DFT results

| compound | symmetry | theory | result |
|---|---|---|---|
| Sr₂(CN₂)ICl | Cm, no. 8 | DFT (r2SCAN) | hole mass 7° off the a-axis 1.4 m0; m*h,b 5.5 m0; valence-band hole effective mass at an angle of 7° to the reciprocal axis c* 9.8 m0 |
| Y₂Cr₄Ga₃N₃ | C2/c, no. 15 | DFT (r2SCAN) | m*h,b 1.1 m0; hole mass 14° off the a-axis 1.7 m0; valence-band hole effective mass at an angle of 14° to the reciprocal axis c* 3.5 m0 |